- MgO (Fm-3m), N on O's site next to interstitial H, charge +1, Cs but nearly C3v symmetry: HSE06 at r²SCAN's lattice H-N bond distance at the defect site 1.023 Å, H···A distance (A = nearest acceptor faced by the defect H, here O) 2.154 Å